Calculated properties

With LDA, we obtain for La₄P₃N (Pm3̄m, no. 221) (remark: doubtful: it includes the strain energy of another functional's geometry) an E_mix (ref. LaN and LaP, both Fm3̄m) of 190.2 meV/atom.

With LDA, we obtain for La₄PN₃ (Pm3̄m, no. 221) (remark: doubtful: it includes the strain energy of another functional's geometry) an E_mix (ref. LaN and LaP, both Fm3̄m) of 245.1 meV/atom.